{"formula": "tetragonal K1 Li1 Te1", "sg": "P4/nmm, #129", "case": "+2% biaxial strain in the (001) plane, other dimensions held", "xc": "SevenNet-l3i5 (machine-learned potential)", "remark": "without LO-TO splitting", "maximum zone-center phonon frequency (no LO-TO splitting) [cm-1]": 270}
{"formula": "WMo3", "sg": "Cmmm", "case": "-1.5% uniaxial strain along [010]", "xc": "DFT-PBEsol", "remark": "without LO-TO splitting", "maximum zone-center phonon frequency (no LO-TO splitting) [cm-1]": 265}
{"formula": "antifluorite Mg2Pb", "xc": "DFT-r2SCAN", "remark": "without LO-TO splitting", "maximum zone-center phonon frequency (no LO-TO splitting) [cm-1]": 216}
{"formula": "rhombohedral Au1 Ge2 Ir1 Zn2", "sg": "R3m, #160", "xc": "PET-OMat-S (machine-learned potential)", "remark": "without LO-TO splitting", "maximum zone-center phonon frequency (no LO-TO splitting) [cm-1]": 184}